DFT results

TiNb5Mo6 [Immm] | r²SCAN | lightness (L*): 79 | redness (a*): 2 | CIELAB b*: -1 | C*: 2
SrPd2Au [R-3m] | r²SCAN | lightness (L*): 80 | redness (a*): 0.00 | CIELAB b*: 4 | C*: 4
HfCoZn [Cmcm] | r²SCAN | lightness (L*): 79 | redness (a*): -2 | CIELAB b*: 2 | C*: 3
Sr$_{2}$IrAgN [P4/mmm] | r²SCAN | lightness (L*): 76 | redness (a*): 1 | CIELAB b*: 5 | C*: 5
ZrIrPtIn [I-4m2] | r²SCAN | lightness (L*): 79 | redness (a*): 0.00 | CIELAB b*: 1 | C*: 1
Ca$_{2}$Ag$_{5}$Ga$_{5}$ [Pmmm] | r²SCAN | lightness (L*): 82 | redness (a*): 0.00 | CIELAB b*: 0.00 | C*: 1
CaLaPt2As2 [P-3m1] | r²SCAN | lightness (L*): 67 | redness (a*): 5 | CIELAB b*: 5 | C*: 7
La$_{5}$Ni$_{2}$Au$_{5}$ [C2/m] | r²SCAN | lightness (L*): 80 | redness (a*): 1 | CIELAB b*: 2 | C*: 3
LaGa [Pm-3m] | r²SCAN | lightness (L*): 84 | redness (a*): -5 | CIELAB b*: 1 | C*: 5
Ca$_{3}$Pd$_{12}$Bi [P4/mmm] | r²SCAN | lightness (L*): 79 | redness (a*): 0.00 | CIELAB b*: 4 | C*: 4
CaPd$_{2}$Al [P6$_{3}$/mmc] | r²SCAN | lightness (L*): 79 | redness (a*): 9 | CIELAB b*: 12 | C*: 15
LuZn3 [Pnma] | r²SCAN | lightness (L*): 80 | redness (a*): 2 | CIELAB b*: 0.00 | C*: 2
La$_{6}$Mg$_{5}$Ag [Cmmm] | r²SCAN | lightness (L*): 80 | redness (a*): 4 | CIELAB b*: 1 | C*: 4
HfTiRu$_{2}$ [P4/mmm] | r²SCAN | lightness (L*): 80 | redness (a*): 0.00 | CIELAB b*: 1 | C*: 1
molybdenum hemicarbide [Pnnm] | r²SCAN | lightness (L*): 79 | redness (a*): 1 | CIELAB b*: 2 | C*: 2
CaLa$_{3}$Se$_{4}$ [Pm$\bar{3}$m] | r²SCAN+rVV10 | lightness (L*): 49 | redness (a*): -2 | CIELAB b*: 22 | C*: 22